Calculated properties

When Sr₂NbN₃ (space group C2/c) (-1% biaxial strain in the (001) plane) is calculated with hybrid DFT (HSE06), the volume per atom is 17.4 A^3/atom.